DFT-PBEsol gives CdCsF6LiRb [No. 216] (remark: doubtful: the cell and its end members may not have kept one structure) a mixing enthalpy with respect to Fm-3m Rb2LiCdF6 and Fm-3m Cs2LiCdF6 of 3.397 meV/atom.